First-principles data

crystal, space group, system, functional, remark, volume [Å³/atom]
tetragonal Ru2MoZrN2, P4mm, pressurized to 8 GPa, MACE-MPA-0 (machine-learned potential), doubtful: it relaxed to a cell whose proportions differ from the given one's by over 8%, 12.5
InGaAlSb3, Imm2, +1% uniaxial strain along [001], PET-MAD-S 1.6 (machine-learned potential), -, 31.2
RuCoSi4, R-3m, at 10 GPa, r2SCAN, -, 13.0
ScGaAlN3, I4mm, +3% uniaxial strain along [110], PBE, -, 10.2